When Bi$_{C}$ in 4H-silicon carbide (4H, hexagonal carbon site, +1 charge state, electron-phonon scattering neglected, isotropic average) is calculated with r2SCAN + T-matrix and Boltzmann transport (remark: this method missed its lab check on dopants that give free carriers; the defect's scattering is probably a little low), the k$_{L}$ (300 K, defect conc. 1e17 cm⁻³) is 424 W m⁻¹ K⁻¹, the κ$_{L}$ at 300 K with 1 × 10¹⁸ defects/cm³ is 396 W m⁻¹ K⁻¹, the lattice heat conductivity for 1 × 10¹⁹ defects per cubic centimeter at 300 K is 290 W m⁻¹ K⁻¹ and the lattice thermal conductivity at 300 K for a defect concentration of 1 × 10²⁰ cm⁻³ is 122 W m⁻¹ K⁻¹.
When Si on N's site in wurtzite GaN [P63mc] (charge -1, no free-carrier scattering, 1e20 defects/cm³, averaged over directions) is calculated with r2SCAN + T-matrix and Boltzmann transport (remark: this method missed its lab check on dopants that give free carriers; the change in the bonds probably reaches beyond the atoms calculated), the lattice thermal conductivity κ$_{L}$ at 300 K in the mass-only approximation for defect scattering is 234 W m⁻¹ K⁻¹.
When Pb on Al's site in wurtzite AlN [P63mc] (charge -1, no free-carrier scattering, averaged over directions) is calculated with HSE06 (partly with r2SCAN force constants) + T-matrix and Boltzmann transport (remark: the same calculation in r2SCAN missed its lab check on dopants that give free carriers; the defect's scattering is probably a little low), the k$_{L}$ (300 K, defect conc. 1e17 cm⁻³) is 335 W m⁻¹ K⁻¹, the κ$_{L}$ at 300 K with 1 × 10¹⁸ defects/cm³ is 309 W m⁻¹ K⁻¹, the lattice heat conductivity for 1 × 10¹⁹ defects per cubic centimeter at 300 K is 228 W m⁻¹ K⁻¹, the lattice thermal conductivity at 300 K for a defect concentration of 1 × 10²⁰ cm⁻³ is 91.1 W m⁻¹ K⁻¹ and the lattice thermal conductivity at 300 K for a defect concentration of 1 × 10²¹ cm⁻³ is 20.6 W m⁻¹ K⁻¹.
We ran PBEsol (partly with r2SCAN force constants) + Boltzmann transport (3- and 4-phonon and isotope scattering) on β-Si3N4 [P63/m] (averaged over directions) (remark: the same calculation in r2SCAN missed its lab check; this method makes the pure crystal's conductivity far too high) and found that its 300 K lattice thermal conductivity with phonon MFPs boundary-limited to 20 nm is 23.2 W m⁻¹ K⁻¹, its 300 K lattice thermal conductivity with phonon MFPs boundary-limited to 100 nm is 58.8 W m⁻¹ K⁻¹ and its 300 K lattice thermal conductivity with phonon MFPs boundary-limited to 1000 nm is 119 W m⁻¹ K⁻¹.
When In$_{B}$ in zincblende boron nitride (charge-neutral) is calculated with PBEsol (partly with r2SCAN force constants) + T-matrix and Boltzmann transport (remark: the same calculation in r2SCAN missed its lab check; from a small supercell, whose images affect the defect strongly), the k$_{L}$ (300 K, defect conc. 1e17 cm⁻³) is 861 W m⁻¹ K⁻¹, the κ$_{L}$ at 300 K with 1 × 10¹⁸ defects/cm³ is 822 W m⁻¹ K⁻¹, the lattice heat conductivity for 1 × 10¹⁹ defects per cubic centimeter at 300 K is 668 W m⁻¹ K⁻¹, the lattice thermal conductivity at 300 K for a defect concentration of 1 × 10²⁰ cm⁻³ is 310 W m⁻¹ K⁻¹ and the lattice thermal conductivity at 300 K for a defect concentration of 1 × 10²¹ cm⁻³ is 77.6 W m⁻¹ K⁻¹.
We ran r2SCAN + T-matrix and Boltzmann transport on H$_{As}$ in cubic boron arsenide [#216] (q = -1, S = 1/2, H relaxed off-site, no electron-phonon scattering) (remark: this method missed its lab check on dopants that give free carriers; leaves out scattering by the defect's spin or reorientation; rough, as it's largely extrapolated to long waves) and found that its lattice thermal conductivity at 300 K for a defect concentration of 1 × 10²¹ cm⁻³ is 34.6 W m⁻¹ K⁻¹.
We ran PBEsol (partly with r2SCAN force constants) + T-matrix and Boltzmann transport on a Br substitutional on As in cubic GaAs (1E20 defects/cc, defect charge +2, free-carrier scattering off) (remark: the same calculation in r2SCAN missed its lab check on dopants that give free carriers; the defect's scattering is probably a little low) and found that its κ$_{lat}$ at 300 K with the defect modeled as a pure force-constant perturbation is 22.0 W m⁻¹ K⁻¹.
We ran r2SCAN + T-matrix and Boltzmann transport on interstitial Zn in α-Al2O3 [R-3c] (charge +2, no free-carrier scattering, 1e20 defects/cm³) (remark: this method missed its lab check on dopants that give free carriers; the defect's scattering is probably a little low) and found that its κ$_{L}$ (⊥ c, 300 K) is 28.7 W m⁻¹ K⁻¹ and its lattice thermal conductivity along the c axis at 300 K is 30.2 W m⁻¹ K⁻¹.
We ran r2SCAN + T-matrix and Boltzmann transport on vanadium incorporated on the In sublattice in zincblende indium phosphide [#216] (neutral defect with 2 unpaired electrons) (remark: this method missed its lab check; leaves out scattering by the defect's spin or reorientation) and found that its k$_{L}$ (300 K, defect conc. 1e17 cm⁻³) is 64.1 W m⁻¹ K⁻¹, its κ$_{L}$ at 300 K with 1 × 10¹⁸ defects/cm³ is 63.3 W m⁻¹ K⁻¹, its lattice heat conductivity for 1 × 10¹⁹ defects per cubic centimeter at 300 K is 57.0 W m⁻¹ K⁻¹, its lattice thermal conductivity at 300 K for a defect concentration of 1 × 10²⁰ cm⁻³ is 34.0 W m⁻¹ K⁻¹ and its lattice thermal conductivity at 300 K for a defect concentration of 1 × 10²¹ cm⁻³ is 14.1 W m⁻¹ K⁻¹.
When Na$_{Ga}$ in indium gallium zinc oxide [#160] (ordered host, defect charge -2, carrier scattering of phonons omitted, direction-averaged) is calculated with r2SCAN + T-matrix and Boltzmann transport (remark: this method missed its lab check on dopants that give free carriers; the defect's scattering is probably a little low; the real, disordered material conducts heat much less well), the k$_{L}$ (300 K, defect conc. 1e17 cm⁻³) is 24.8 W m⁻¹ K⁻¹, the κ$_{L}$ at 300 K with 1 × 10¹⁸ defects/cm³ is 24.7 W m⁻¹ K⁻¹, the lattice heat conductivity for 1 × 10¹⁹ defects per cubic centimeter at 300 K is 24.3 W m⁻¹ K⁻¹, the lattice thermal conductivity at 300 K for a defect concentration of 1 × 10²⁰ cm⁻³ is 21.2 W m⁻¹ K⁻¹ and the lattice thermal conductivity at 300 K for a defect concentration of 1 × 10²¹ cm⁻³ is 13.0 W m⁻¹ K⁻¹.
When Hf$_{Ge}$ in rutile germanium dioxide [#136] (isotropic average, with 1e20 neutral defects per cm³) is calculated with r2SCAN + T-matrix and Boltzmann transport (remark: this method missed its lab check), the lattice thermal conductivity κ$_{L}$ at 300 K in the mass-only approximation for defect scattering is 41.7 W m⁻¹ K⁻¹ and the κ$_{lat}$ at 300 K with the defect modeled as a pure force-constant perturbation is 45.7 W m⁻¹ K⁻¹.
When Ge$_{Al}$ in zincblende aluminum phosphide (q = +1, defect density 1×10²⁰ cm⁻³, without phonon-carrier scattering) is calculated with PBEsol (partly with r2SCAN force constants) + T-matrix and Boltzmann transport (remark: the same calculation in r2SCAN missed its lab check on dopants that give free carriers; the defect's scattering is probably a little low), the κ$_{lat}$ at 300 K with the defect modeled as a pure force-constant perturbation is 75.7 W m⁻¹ K⁻¹.
We ran r2SCAN + T-matrix and Boltzmann transport on Ni on Sn's site in rutile SnO2 [P42/mnm] (neutral, 1e20 defects/cm³, averaged over directions) (remark: this method missed its lab check) and found that its 300 K lattice thermal conductivity with phonon MFPs boundary-limited to 20 nm is 10.5 W m⁻¹ K⁻¹, its 300 K lattice thermal conductivity with phonon MFPs boundary-limited to 100 nm is 19.3 W m⁻¹ K⁻¹ and its 300 K lattice thermal conductivity with phonon MFPs boundary-limited to 1000 nm is 30.5 W m⁻¹ K⁻¹.
We ran PBEsol (partly with r2SCAN force constants) + T-matrix and Boltzmann transport on Al$_{i}$ in cubic diamond (carbon) (-1 charge state, excluding phonon scattering by free carriers) (remark: the same calculation in r2SCAN missed its lab check on dopants that give free carriers; from a small supercell, whose images affect the defect strongly) and found that its k$_{L}$ (300 K, defect conc. 1e17 cm⁻³) is 2290 W m⁻¹ K⁻¹, its κ$_{L}$ at 300 K with 1 × 10¹⁸ defects/cm³ is 2100 W m⁻¹ K⁻¹, its lattice heat conductivity for 1 × 10¹⁹ defects per cubic centimeter at 300 K is 1320 W m⁻¹ K⁻¹ and its lattice thermal conductivity at 300 K for a defect concentration of 1 × 10²⁰ cm⁻³ is 512 W m⁻¹ K⁻¹.
When Co$_{Mg}$ in magnesium oxide [#225] (q = +1, defect density 1×10²⁰ cm⁻³, without phonon-carrier scattering) is calculated with r2SCAN + T-matrix and Boltzmann transport (remark: this method missed its lab check on dopants that give free carriers), the lattice thermal conductivity κ$_{L}$ at 300 K in the mass-only approximation for defect scattering is 46.5 W m⁻¹ K⁻¹.
When Mg$_{Ga}$ in corundum-type gallium oxide (q = -1, w/o free-carrier scattering, directional avg.) is calculated with PBEsol (partly with r2SCAN force constants) + T-matrix and Boltzmann transport (remark: the same calculation in r2SCAN missed its lab check on dopants that give free carriers; the defect's scattering is probably a little low), the k$_{L}$ (300 K, defect conc. 1e17 cm⁻³) is 15.3 W m⁻¹ K⁻¹, the κ$_{L}$ at 300 K with 1 × 10¹⁸ defects/cm³ is 15.2 W m⁻¹ K⁻¹, the lattice heat conductivity for 1 × 10¹⁹ defects per cubic centimeter at 300 K is 15.2 W m⁻¹ K⁻¹, the lattice thermal conductivity at 300 K for a defect concentration of 1 × 10²⁰ cm⁻³ is 14.8 W m⁻¹ K⁻¹ and the lattice thermal conductivity at 300 K for a defect concentration of 1 × 10²¹ cm⁻³ is 12.3 W m⁻¹ K⁻¹.